Computed values

When aqueous Si–O scission in a SiF$_3$-OSi(OH)$_3$ cluster used to model SiO$_2$ (H2O as the attacking species, F⁻ as the assisting anion) (explicit solvation by 3 further H2O, 1 mol dm⁻³ etchant, associative mechanism as an alternative to the lowest route found) is calculated with PBE0-D3(BJ)/SMD//B3LYP-D4 (remark: this method missed its lab check; the vibrations don't confirm a saddle), the Gibbs energy of activation at 25 °C taken as the largest increase from the reactants or any preceding minimum is 48.9 kJ mol⁻¹.
We ran ωB97M-V/C-PCM//B3LYP-D4 on Si-O bond breaking by HF$_2$⁻ in the water-solvated Si(CH$_3$)(OH)$_2$-OSiH$_3$ cluster model of a low-permittivity organosilicate (6 added explicit waters, c(etchant) = 1 mol/L, along the associative path) (remark: this method missed its lab check) and found that its Gibbs energy of activation at 25 °C taken as the largest increase from the reactants or any preceding minimum is 69.0 kJ mol⁻¹ and its log10 of the reaction rate per bond in 1/s from the Eyring equation at 25 °C with 1 M etchant is 0.7.
We ran ωB97M-V/C-PCM//B3LYP-D4 on Ge–Ge oxidation by H$_2$O$_2$(aq) in the Ge(OH)F$_2$-GeH$_3$ cluster model of Ge (explicit solvation by 3 extra waters, 1 molar etchant, oxidation in more than one elementary step) (remark: this method missed its lab check; B3LYP-D4 and ωB97M-V disagree, so the saddle may be misplaced; a lower path may exist; ωB97M-V's barriers for Ge and SiGe are far above those from measured etch rates) and found that its Gibbs energy of activation at 25 °C taken as the largest increase from the reactants or any preceding minimum is 106.1 kJ mol⁻¹ and its log10 of the reaction rate per bond in 1/s from the Eyring equation at 25 °C with 1 M etchant is -5.8.
When the aqueous cleavage of the Si-O bond of SiF3-OPO(OH)2 (a cluster model of phosphosilicate glass) by water (helped by H3PO4) (3 further explicit waters, etchant at 1 mol/L, associative path) is calculated with LC-ωPBE-D3(BJ)/SMD//B3LYP-D4 (remark: this method missed its lab check), the largest free energy barrier at 25 °C measured from the reactants or any preceding on- or off-pathway minimum is 47.3 kJ mol⁻¹ and the log10 of the reaction rate per bond in 1/s from the Eyring equation at 25 °C with 1 M etchant is 4.5.
We ran r2SCAN-D4/SMD//B3LYP-D4 on the aqueous cleavage of the Si-N bond of Si(NH2)(OH)2-NHSiH3 (a cluster model of silicon nitride) by HF2⁻ with NH4⁺ (3 further explicit waters, etchant at 1 mol/L, its parts already together, a second alternative to the lowest path found, associative path) (remark: this method missed its lab check; ωB97M-V's Si-N barriers are far below those from measured etch rates) and found that its Gibbs energy of activation at 25 °C taken as the largest increase from the reactants or any preceding minimum is 46.3 kJ mol⁻¹.
We ran r2SCAN-D4/SMD//B3LYP-D4 on aqueous Si-C bond breaking by two HF etchant molecules in the Si(OSiH$_3$)(OH)$_2$-CH$_3$ cluster model of low-k carbon-doped oxide (3 further explicit waters, etchant at 1 mol/L, its parts already together, a second alternative to the lowest path found, dissociative path) (remark: this method missed its lab check; rough, as a constrained structure stands in for a saddle) and found that its Gibbs energy of activation at 25 °C taken as the largest increase from the reactants or any preceding minimum is 157.2 kJ mol⁻¹.
We ran PBE0-D3(BJ)/SMD//B3LYP-D4 on the aqueous cleavage of the Si-O bond of Si(OH)3-OH by acid hydrolysis with H3O⁺ (4 further explicit waters, etchant at 1 mol/L, an alternative to the lowest path found, associative path) (remark: this method missed its lab check; probably too high, as the hydronium must stay beside the bond) and found that its Gibbs energy of activation at 25 °C taken as the largest increase from the reactants or any preceding minimum is 73.3 kJ mol⁻¹.
When NH$_2$O⁻-mediated Si–Ge bond scission in the SiGe model cluster SiH$_2$(OH)-GeH$_3$ in water (3 added explicit waters, c(etchant) = 1 mol/L, along the associative path) is calculated with ωB97M-V/SMD//B3LYP-D4 (remark: this method missed its lab check; ωB97M-V's barriers for Ge and SiGe are far above those from measured etch rates), the Gibbs energy of activation at 25 °C taken as the largest increase from the reactants or any preceding minimum is 30.6 kJ mol⁻¹ and the log10 of the reaction rate per bond in 1/s from the Eyring equation at 25 °C with 1 M etchant is 7.4.
We ran r2SCAN-D4/SMD//B3LYP-D4 on the aqueous-phase hydrolysis of the Mo-O linkage by H$_3$O⁺ in the MoO$_2$(OH)-OMoO$_2$OH cluster representing MoO$_3$ (microsolvated by 2 additional H2O, c(etchant) = 1 mol/L, bond hydrolysis) (remark: this method missed its lab check; the metal has fewer neighbors than in many solids, so may react far more easily than its film; the metal may hold too few waters; ωB97M-V's barriers on metals are below measured ones; forms with a further bridge, which can be much lower, were left out) and found that its Gibbs energy of activation at 25 °C taken as the largest increase from the reactants or any preceding minimum is 44.5 kJ mol⁻¹ and its log10 of the reaction rate per bond in 1/s from the Eyring equation at 25 °C with 1 M etchant is 5.0.
When the aqueous cleavage of the Si-H bond of Si(OH)-H on an edge of a ten-atom cage cut from silicon and capped with H, as on a (100) face (a cluster model of silicon) by HF with H3O⁺ (1 M pre-complexed etchant, +3 explicit H2O, associative route, alternative to the lowest route found) is calculated with LC-ωPBE-D3(BJ)/SMD//B3LYP-D4 (remark: this method missed its lab check), the Gibbs energy of activation at 25 °C taken as the largest increase from the reactants or any preceding minimum is 80.1 kJ mol⁻¹.
We ran ωB97M-V/SMD//B3LYP-D4 on Si–Ge bond cleavage in SiH$_2$(GeH$_3$)-GeH$_3$ (a cluster model of SiGe) by HF in aqueous solution (1 additional explicit water molecule(s), etchant 1 mol/L, associative pathway) (remark: this method missed its lab check; ωB97M-V's barriers for Ge and SiGe are far above those from measured etch rates) and found that its Gibbs energy of activation at 25 °C taken as the largest increase from the reactants or any preceding minimum is 133.9 kJ mol⁻¹, its log10 of the reaction rate per bond in 1/s from the Eyring equation at 25 °C with 1 M etchant is -10.7 and its Eyring log(k$_2$/M⁻¹ s⁻¹) per bond at 25 °C and infinite dilution is -10.7.
When aqueous-phase Si-N cleavage by HF + H$_3$PO$_4$ in SiH(OH)$_2$-NHSiH$_3$ (SiN cluster model) (associative route in 1 M pre-associated etchant with 3 extra explicit solvent waters) is calculated with ωB97M-V/SMD//B3LYP-D4 (remark: this method missed its lab check; ωB97M-V's Si-N barriers are far below those from measured etch rates), the Gibbs energy of activation at 25 °C taken as the largest increase from the reactants or any preceding minimum is 39.3 kJ mol⁻¹ and the log10(k$_{Eyring}$/s⁻¹) per bond at 25 °C with 1 mol/L pre-associated etchant is 5.9.